RbYMgF6 (F-43m)
functional: a fit to the RPA's screening (on r²SCAN's bands)
inverse range of the screening: 1.42 Å⁻¹

Cs2PbHgCl6 (P2_1/m)
functional: r²SCAN+rVV10
bulk modulus: 20 GPa

FeZrI3Cl3 (R3)
functional: r²SCAN+rVV10
largest atomic moment: 3.49 μB
magnetisation: 0.00 T

RaAg2SnTe4 (C2221)
functional: HSE06
calculated band gap: 0.86 eV

Mg2NiRu3Sn2 (Pn-3m)
functional: r2SCAN
net moment: 0.05 μB/atom

SiBO3F (P21)
functional: r²SCAN+rVV10
energy above competing phases: 71 meV/atom

cubic cesium manganese fluoride (Pm-3m)
functional: r²SCAN+U
density: 5.00 g/cm³
energy above competing phases: -20 meV/atom

ThOSe (thorium oxyselenide) (P4/nmm)
functional: r²SCAN+rVV10
density: 9.52 g/cm³
cohesive energy: 7.27 eV/atom
measured: density = 9.49 g/cm³ (PbFCl type, X-ray density, X-ray diffraction)

AuTlAs (P2_1/c)
functional: r²SCAN+rVV10
density: 10.91 g/cm³
cohesive energy: 3.14 eV/atom
states at Fermi level: 0.096 per eV per atom

Cs2Cr7O16 (P-42m)
functional: r2SCAN
net moment: 0.00 μB/atom

PtSnTe (P2_13)
functional: HSE06
calculated band gap: 0.25 eV

Rb2Cu2TiS4 (P42/mcm)
functional: PBE
net moment: 0.00 μB/atom